Simulation summary

Crystal	Symmetry	Method	Result
Tl2Ba4O6(CO3)	Cm	DFT (r2SCAN)	volume 17.4 Å³/atom
MoRuZn	I4mm	DFT (r2SCAN)	quadrupole coupling size (Ru) 56.0 MHz; highest NQR line (Ru) 16.8 MHz; field gradient Vzz (Zn) -0.82 ×10²¹ V/m²; field gradient's asymmetry (Zn) 0.00; quadrupole coupling size (Zn) 2.43 MHz; highest NQR line (Zn) 0.730 MHz
Hf2MoGa	P4/mmm	DFT (r2SCAN)	unscreened plasma energy of free electrons 4.38 eV; least unscreened plasma energy over polarisations 3.62 eV; lowest plasmon 19.12 eV; sunlight absorbed by an opaque piece 47 %; daylight through a 10 nm film 19 %; width of hyperbolic range 0.00 eV
SrAlGeF	P4/nmm	DFT (r2SCAN)	colour CIELAB (L*) 66; colour CIELAB (a*) 2; colour CIELAB (b*) -11; colour CIELAB (C*) 11
ZrZn5	Cmmm	DFT (r2SCAN)	resistivity times mean free path along worst axis 14.2 ×10⁻¹⁶ Ω m²
C6H10CuN2O6S	P-1	r2SCAN+rVV10	nearest neighbours (N–H) 1.03 Å; nearest neighbours (H–C) 1.09 Å; nearest neighbours (C–O) 1.25 Å; nearest neighbours (N–C) 1.31 Å; nearest neighbours (C–S) 1.74 Å; nearest neighbours (Cu–O) 1.97 Å
Mo4Ir5Zn	P4/mmm	DFT (r2SCAN)	states at the Fermi level per eV per atom of its element (Mo 4d) 0.56; states at the Fermi level per eV per atom of its element (Ir 5d) 0.37; states at the Fermi level per eV per atom of its element (Zn 3d) 0.016
BaMgZn2Al2	P-3m1	DFT (r2SCAN)	electrons per atom (filled shells, Ba 5p) 6.0; band centre from the Fermi level (filled shells, Ba 5p) -13.65 eV; electrons per atom (filled shells, Zn 3d) 10; band centre from the Fermi level (filled shells, Zn 3d) -7.59 eV; electrons per atom (filled shells, Al 3p) 3.3; band centre from the Fermi level (filled shells, Al 3p) -2.39 eV